{"formula": "1,3-dimethylimidazol-2-ylidene adsorbed on bare Co(0001)", "case": "molecularly adsorbed at 1.19 per nm²", "xc": "r2SCAN+rVV10", "remark": "this method missed its lab check", "E_ads (negative for stable adsorption) [eV]": -2.12}
{"formula": "RuAl (CsCl prototype), Σ5 (310)[001] symmetric tilt GB, Zn on Al site", "case": "replacing aluminum 2.6 Å from the grain-boundary plane, one solute atom for every 0.84 nm²", "xc": "r²SCAN", "remark": "not checked against measurements", "E_seg relative to a substitutional site in bulk RuAl (negative if bound) [eV]": -0.09}
{"formula": "C15 LaNi2", "sg": "Fd-3m", "case": "r2SCAN structure", "xc": "LAK", "average Fermi velocity [×10⁵ m/s]": 4.36}
{"formula": "O/TiN(100) at a coverage of 1.4 atoms/nm² on the initially bare surface", "case": "recoil ejection of TiO from the surface, COM kick to TiO along the outward normal, E_recoil = 7.891 eV, 5 Ti-N bonds to slab, group's Ti at depth 1.66 Å from topmost atom, A_cell = 0.71 nm², T = 0 K, one run", "xc": "r2SCAN molecular dynamics", "normal translational energy of TiO at t = 10.48 fs [eV]": 6.98, "normal translational energy of TiO at t = 22.87 fs [eV]": 4.85, "normal translational energy of TiO at t = 38.42 fs [eV]": 2.80, "normal translational energy of TiO at t = 58.07 fs [eV]": 1.50, "normal translational energy of TiO at t = 86.14 fs [eV]": 0.82, "normal translational energy of TiO at t = 119.82 fs [eV]": 0.48}